Simulation summary

A neutral V$_{\mathrm{N}}$ center (site 3 of 5) in In$_{6}$N$_{5}$As [P3m1, No. 156] (36-atom simulation cell, with respect to the elemental phases) was studied in HSE (remark: doubtful: it includes the strain energy of another functional's geometry), where its energy of formation equals 1.91 eV.
Zr$_{2}$Sn [Pnma, No. 62] was studied in r²SCAN, where its formation energy per atom equals -0.54 eV per atom.